Calculated properties

formula; symmetry; case; method; remark; result; experimental value
O4 Ru1 W1; Cmmm; (010)-oriented surface, thickness t = 3.4 Å; DFT (PBEsol); -; density of states within about 0.2 eV of the Fermi level 1.083 states/eV per atom; -
Cs2 O1; R3̄m; -; DFT (PBEsol); doubtful: it includes the strain energy of another functional's geometry; energy of formation -1.05 eV/atom; formation enthalpy = -82.1 kcal/mol (298 K)